α-cristobalite SiO2(101) with 4.9 Si-H per nm², etch step (*O)3SiH + HCl(g) → (*O)3SiCl + H2(g) (HCl replacing H), 1.63 nm² cell by HSE06-D3(BJ)//r²SCAN+rVV10 with a ωB97M-V cluster correction (remark: r2SCAN+rVV10 missed its lab check on barriers) → intrinsic activation barrier (referenced to the adsorbed reactants) 1.92 eV, transition-state energy minus the sum of the isolated reactant energies 1.69 eV, E(TS) − E(adsorbed products) 2.68 eV, overall activation energy (maximum energy rise from any state to any later state, desorption included) 1.92 eV
Si(100)-2×1 with the dangling bond of every dimer atom saturated by one H, etch step (*Si)2(*SiH)SiF + HF(g) + H2O(g) → (*Si)(*SiH)SiF2 + *SiH + H2O(g) (HF breaking the Si-Si back bond, with H2O as the proton's relay; biaxially strained by -2%), 1.14 nm² cell by r²SCAN+rVV10 (remark: this method missed its lab check on barriers; a higher saddle may lie on the way; the saddle covers only a later part of the step) → intrinsic activation barrier (referenced to the adsorbed reactants) 1.28 eV, transition-state energy minus the sum of the isolated reactant energies 0.38 eV
otherwise H-terminated 4H-SiC(0001̄), reaction SiHCl3(g) → SiHCl2* + Cl* (dissociative adsorption) at two neighbouring top atoms (bare C and bare C), 0.98 nm² cell by rev-vdW-DF2//r²SCAN+rVV10 (remark: r2SCAN+rVV10 missed its lab check on barriers; a spin crossing wasn't calculated; its electronic state is in doubt) → transition-state energy relative to the adsorbed state 0.38 eV, ΔE‡ measured from the infinitely separated reactants 0.00 eV, backward reaction barrier 2.92 eV, ΔE‡_overall, largest rise from any state to a subsequent one 0.38 eV
amorphous WO3 with 4.1 OH per nm² (a model of tungsten's native oxide), reaction OH* + AcOH → OAc* + H2O (AcOH = acetic acid), 1.46 nm² cell by HSE06-D3(BJ)//r²SCAN+rVV10 (remark: r2SCAN+rVV10 missed its lab check on barriers; from a constrained structure, not a true saddle; one patch of a glass that a learned potential made) → ΔE‡ (from the adsorbed state) 1.08 eV, transition-state level, with the zero of energy at the separated reactants 0.10 eV
Si₀.₅Ge₀.₅(100)-2×1 capped with one F per dimer atom, etch step F(g) → F (on the site's own Si), with the surface's Ge-Si (the named bond) parted (the first reaction of F• near the Si-Ge dimer bond of (*Ge)2(*GeF)SiF), at a site where one Si atom starts bonded to F at 1.59, Ge at 2.38, Ge at 2.39, Ge at 2.46 Å, 1.22 nm² cell by r²SCAN+rVV10 (remark: this method missed its lab check on barriers; a barrierless path may exist; a lower path may exist; another bond may react more easily; its electronic state is in doubt; one random arrangement of the alloy; semilocal DFT tends to lower or remove radicals' barriers; the etchant has already bound at the start; the saddle may be that of another motion) → Ea from the initial state of the path 0.38 eV, relative energy of the transition state, with the separated reactants as zero -2.61 eV
clean Mo(110) surface, reaction Hf(NMe2)4 → C8H23HfN4* + H* (by C-H scission; Hf(NMe2)4 = tetrakis(dimethylamido)hafnium), 1.12 nm² cell by RPBE//r²SCAN+rVV10 (remark: r2SCAN+rVV10 missed its lab check on barriers) → ΔE‡ (from the adsorbed state) 0.48 eV, transition-state level, with the zero of energy at the separated reactants 0.40 eV
β-Si₃N₄(0001) surface with 6.0 NH₂/nm² and 6.0 NH/nm², reaction N-SiH3* + NH3 → N-SiH2(NH2)* + H2 (co-reactant's ligand exchange; following N-H* + SiH3(NiPr2) → N-SiH3* + HNiPr2; the grafted Si is bonded to one NH of the surface), 1.50 nm² cell by RPBE//r²SCAN+rVV10 (remark: r2SCAN+rVV10 missed its lab check on barriers) → transition-state energy relative to the adsorbed state 1.55 eV, ΔE‡ measured from the infinitely separated reactants 1.57 eV, reverse activation barrier measured from the adsorbed final state 1.76 eV
H-terminated Ge(001)-(2×1) except at the reaction site, reaction GeH4(g) → GeH3* + H* (dissociative adsorption) at the two atoms of one dimer (bare Ge and bare Ge), 2.56 nm² cell by RPBE//r²SCAN+rVV10 (remark: r2SCAN+rVV10 missed its lab check on barriers) → transition-state energy relative to the adsorbed state 0.52 eV, ΔE‡ measured from the infinitely separated reactants 0.70 eV, backward reaction barrier 1.80 eV, ΔE‡_overall, largest rise from any state to a subsequent one 0.70 eV
a-HfO₂ with a surface OH coverage of 6.7 per nm², reaction O-H* + Si(nPr)(OMe)3 → O-Si(nPr)(OMe)2* + MeOH (Si(nPr)(OMe)3 = trimethoxy(propyl)silane), 1.19 nm² cell by rev-vdW-DF2//r²SCAN+rVV10 (remark: r2SCAN+rVV10 missed its lab check on barriers; one patch of a glass that a learned potential made) → ΔE‡ (from the adsorbed state) 0.60 eV, transition-state level, with the zero of energy at the separated reactants -0.60 eV
F-terminated α-Al₂O₃(0001) (15.3 F/nm²), ligand transfer F* + AlCl(CH3)2 → Cl* + AlF(CH3)2, which hands Cl to a top Al atom (originally bonded to 3 O and 3 F; already with 2 Cl in place of as many F), 1.37 nm² cell by RPBE//r²SCAN+rVV10 (remark: r2SCAN+rVV10 missed its lab check on barriers; a lower path may exist; a surface atom is also pulled from its site) → ΔE‡ relative to the adsorbed state 1.79 eV, relative energy of the transition state, with the separated reactants as zero 2.04 eV, ETS − E_intermediate for the reverse step 2.35 eV
amorphous TiO2 with 4.1 OH per nm², reaction C6H11O* + H* → C6H12O at a full inhibitor layer of 3-hexyne (bound by hexyne + H* → C6H11*; 2.7 per nm²), 1.46 nm² cell by rev-vdW-DF2//r²SCAN+rVV10 (remark: r2SCAN+rVV10 missed its lab check on layers' densities and losses; one patch of a glass that a learned potential made) → activation energy 0.79 eV, heat of reaction at the DFT energy level (ΔE), to adsorbed products 0.69 eV, E_rxn, separated final state 1.93 eV, by-product desorption energy 1.25 eV
wurtzite-type CoO(0001) surface with a bridging OH coverage of 5.7 nm⁻² (model of the native oxide of Co), reaction O-H* + Ru(EtCp)2 → O-Ru(EtCp)* + EtCpH (Ru(EtCp)2 = bis(ethylcyclopentadienyl)ruthenium), 1.40 nm² cell by HSE06-D3(BJ)//r²SCAN+rVV10 (remark: r2SCAN+rVV10 missed its lab check on barriers) → ΔE‡ (from the adsorbed state) 2.17 eV, transition-state level, with the zero of energy at the separated reactants 1.17 eV
In₀.₂₅Ga₀.₇₅N(101̄0) surface without adsorbates, reaction NH3(g) → NH2* + H* (dissociative adsorption; NH2 goes to the Ga atom and H to the N atom) at two bonded surface atoms (bare Ga and bare N), 1.39 nm² cell by ωB97M-V//r²SCAN+rVV10 (remark: r2SCAN+rVV10 missed its lab check on barriers; one random arrangement of the alloy) → transition-state energy relative to the adsorbed state 0.93 eV, ΔE‡ measured from the infinitely separated reactants -0.64 eV, backward reaction barrier 1.42 eV
AlN(0001), with NH2 on three in four of the top Al atoms and NH3 on the rest, reaction Mo(MeCp)(CO)2(NO) → Mo(MeCp)(CO)(NO)* + CO (Mo(MeCp)(CO)2(NO) = dicarbonyl(methylcyclopentadienyl)(nitrosyl)molybdenum), 1.00 nm² cell by r²SCAN+rVV10 (remark: this method missed its lab check on barriers; the polar slab has an unscreened field) → ΔE‡ (from the adsorbed state) 1.71 eV, transition-state level, with the zero of energy at the separated reactants 1.01 eV
uncovered monoclinic ZrO₂(1̄11), reaction SiMe3(NMe2) → SiMe3* + NMe2* (dissociative adsorption), 1.33 nm² cell by RPBE//r²SCAN+rVV10 (remark: r2SCAN+rVV10 missed its lab check on barriers; a lower path may exist) → transition-state energy relative to the adsorbed state 1.48 eV, ΔE‡ measured from the infinitely separated reactants 1.78 eV, backward reaction barrier 0.71 eV, ΔE‡_overall, largest rise from any state to a subsequent one 1.78 eV